First-principles data

| compound | system | functional | remark | stable charge across the gap of In0.5Ga0.5As [e] |
|---|---|---|---|---|
| Zn-on-Ga substitution close to the Al2O3/In0.5Ga0.5As(001) interface, In0.5Ga0.5As cation-terminated | 3.4 Å into the In0.5Ga0.5As from interface 1, the upper cation-terminated (001) face of In0.5Ga0.5As against Al2O3 | TASK | one site in one model; shallow levels aren't counted | -1 |